DFT results

When AcSn5 (space group P6/mmm) is calculated with r²SCAN, the ΔEf is -0.3 eV atom⁻¹.

When V5CAs3 (space group P63/mcm, no. 193) (no spin) is calculated with r²SCAN, the ΔEf is -0.5 eV atom⁻¹.

When sarcopside-type Ni3(PO4)2 (space group P21/c, no. 14) is calculated with r2SCAN+U+rVV10, the ΔEf is -2.0 eV atom⁻¹.

When CuSbAs2 (space group I-42d) is calculated with HSE06+D3, the ΔEf is 0.1 eV atom⁻¹.